Calculated properties

compound & space group & theory & T_vis of a 10 nm film [%] & hyperbolic bandwidth [eV] & absorptive part ε_2 of the interband dielectric function averaged from 800 to 2500 nm \\
\hline
Ba3Sr3Au4 & Amm2, #38 & r2SCAN & 48 & 0.00 & 36 \\